PbLi2O2 (space group C2/c, no. 15) by r²SCAN → CBM effective mass 0.66 m0
Ag2PbO2 (silver plumbite) (space group C2/c, no. 15), -2% uniaxial strain along [100] by HSE06@PBE → calculated bandgap 2.40 eV